Simulation summary

We ran RPBE on a 4-atom Co cluster on TiN(111), with a full layer of NH in the places of the next N (lowest form found, unreacted with the surface) (remark: the same calculation in r2SCAN+rVV10 missed its lab check; an idealized termination) and found that its cluster binding energy per atom vs. separated adatoms on the surface (positive = bound) is 0.44 eV, its adatom detachment energy (one atom, final state an isolated adatom) is -0.27 eV, its energy per atom above the bulk-metal reference is 1.52 eV and its E_bind per atom, free-atom reference (positive = stable) is 2.83 eV.
We ran RPBE on Cu_2/θ-TaN(0001)-Ta (clean surface, Ta-terminated) (lowest-energy structure found, unreacted with the surface) (remark: the same calculation in r2SCAN+rVV10 missed its lab check) and found that its cluster binding energy per atom vs. separated adatoms on the surface (positive = bound) is 0.03 eV, its adatom detachment energy (one atom, final state an isolated adatom) is 0.06 eV, its energy per atom above the bulk-metal reference is -0.29 eV and its E_bind per atom, free-atom reference (positive = stable) is 3.33 eV.
When a 4-atom Sn cluster on Cu(100) (lowest form found, unreacted with the surface) is calculated with RPBE (remark: the same calculation in r2SCAN+rVV10 missed its lab check), the cluster binding energy per atom vs. separated adatoms on the surface (positive = bound) is 0.15 eV, the adatom detachment energy (one atom, final state an isolated adatom) is 0.26 eV, the E_bind per atom, free-atom reference (positive = stable) is 3.32 eV and the fragmentation energy into adsorbed clusters of 2 and 2 atoms is 0.35 eV.
We ran HSE06+D3(BJ)//r2SCAN+rVV10 on a 6-atom Ru cluster on monolayer MoSe2 (lowest form found, unreacted with the surface) (remark: the same calculation in r2SCAN+rVV10 missed its lab check; its magnetic state differs between methods) and found that its cluster binding energy per atom vs. separated adatoms on the surface (positive = bound) is 1.11 eV and its E_bind per atom, free-atom reference (positive = stable) is 3.49 eV.
When a supported Mo3 cluster on SiO2(101) in the α-cristobalite phase (NH2 density 4.9 nm⁻²) (lowest-energy structure found, unreacted with the surface) is calculated with rev-vdW-DF2 (remark: the same calculation in r2SCAN+rVV10 missed its lab check; may include a change of the surface itself; rests on an intact structure that is metastable against reacting with the surface; the surface is metastable, as it has a lower form), the cluster binding energy per atom vs. separated adatoms on the surface (positive = bound) is 2.52 eV, the adatom detachment energy (one atom, final state an isolated adatom) is 2.88 eV, the energy per atom above the bulk-metal reference is 3.73 eV and the E_bind per atom, free-atom reference (positive = stable) is 3.02 eV.
We ran rev-vdW-DF2 on a 5-atom Sb nanocluster on the CH3-capped Si(111) surface, one CH3 per top Si atom (lowest-energy structure found, unreacted with the surface) (remark: the same calculation in r2SCAN+rVV10 missed its lab check) and found that its cluster binding energy per atom vs. separated adatoms on the surface (positive = bound) is 2.21 eV, its adatom detachment energy (one atom, final state an isolated adatom) is 1.59 eV, its E_bind per atom, free-atom reference (positive = stable) is 2.36 eV and its fragmentation energy into adsorbed clusters of 3 and 2 atoms is 2.22 eV.
When a 5-atom W cluster on W(110) (lowest form found, unreacted with the surface) is calculated with PBEsol (remark: the same calculation in r2SCAN+rVV10 missed its lab check), the cluster binding energy per atom vs. separated adatoms on the surface (positive = bound) is 0.51 eV, the adatom detachment energy (one atom, final state an isolated adatom) is 0.53 eV, the energy per atom above the bulk-metal reference is 1.01 eV, the E_bind per atom, free-atom reference (positive = stable) is 8.13 eV and the fragmentation energy into adsorbed clusters of 3 and 2 atoms is 1.29 eV.
We ran PBEsol on a 6-atom Mo cluster on monolayer 1T-HfS2 (lowest form found, unreacted with the surface) (remark: the same calculation in r2SCAN+rVV10 missed its lab check; rests on an intact structure that is metastable against reacting with the surface) and found that its cluster binding energy per atom vs. separated adatoms on the surface (positive = bound) is 0.36 eV, its adatom detachment energy (one atom, final state an isolated adatom) is 0.67 eV, its energy per atom above the bulk-metal reference is 2.13 eV, its E_bind per atom, free-atom reference (positive = stable) is 4.99 eV, its fragmentation energy into adsorbed clusters of 4 and 2 atoms is 1.75 eV and its fragmentation energy into adsorbed clusters of 3 and 3 atoms is 2.59 eV.